Simulation summary

zincite (ZnO), Re replacing Zn (ReZn), charge +2, spin 3/2, about Cs symmetry, nucleus: Zn with 4 O at 1.92 to 2.09 Å, 3.06 Å from the atom with the most spin, mean of 2 alike by PBEsol on HSE06 geometries (remark: another electronic state than HSE06's; the isotropic part lacks core polarization) => a<sub>iso</sub>(⁶⁷Zn) 12.1 MHz, ⁶⁷Zn anisotropic hyperfine constant b (A∥ = a + 2b) 0.21 MHz
sapphire (Al<sub>2</sub>O<sub>3</sub>), H–Zn complex (H<sub>i</sub>–Zn<sub>Al</sub>), charge +2, spin 1, about C1 symmetry, nucleus: Zn with 3 O at 1.86 to 1.89 Å, part of the defect, 3.12 Å from the atom with the most spin by HSE06 (remark: the isotropic part lacks core polarization) => a<sub>iso</sub>(⁶⁷Zn) -0.12 MHz, ⁶⁷Zn anisotropic hyperfine constant b (A∥ = a + 2b) 0.10 MHz
β-Ga2O3 [C2/m], Zn on Ga's site next to interstitial H, charge +1, spin 1/2, on the Ga site with 4 O at a mean 1.84 Å, about C1 symmetry, nucleus: Zn with 4 O at 1.84 to 2.04 Å, part of the defect, 2.01 Å from the atom with the most spin by HSE06 (remark: the isotropic part lacks core polarization) => a<sub>iso</sub>(⁶⁷Zn) -12.8 MHz, ⁶⁷Zn anisotropic hyperfine constant b (A∥ = a + 2b) -1.32 MHz